compound	system	method	remark	infrared intensity (per cell, field normal to the surface) [km/mol]
amorphous SiO₂ with a surface OH density of 4.1 nm⁻²	band of the symmetric Si-O stretch of O bonded to two Si (mixed with the Si-C stretch of CH2 bonded to C and Si; the lower in wavenumber of 2 such; one mode per cell) at the reacting site after the step O-H* + O-Si(nPr)Cl2* → (O)2Si(nPr)Cl* + HCl (earlier: Si(nPr)Cl3 binds at O-H and loses Cl as HCl), 1.5 nm² per periodic cell	rev-vdW-DF2	not checked against measurements; one small patch, and a learned potential made the glass; the product may have lower forms; less sure, as it couples to atoms that were held	0.3